Fe$_3$Mg$_2$Sn (R$\bar{3}$m, No. 166), Pb$_{\mathrm{Mg}}$ defect, 1 out of 8
functional: PBEsol
remark: doubtful
net spin magnetisation per cell: 23.96 Bohr magnetons